Within rev-vdW-DF2, the reaction CNH* → NH* + C* on Al-terminated NiAl(100) is found to have a d_TS(C-N), breaking bond of 2.26 Å, a magnitude of the imaginary frequency at the transition state in the rigid-slab approximation of 235 cm⁻¹, a Bader charge on the adsorbate in the transition state (net) of -3.36 e and a zero-point energy contribution to the forward activation barrier of -0.08 eV.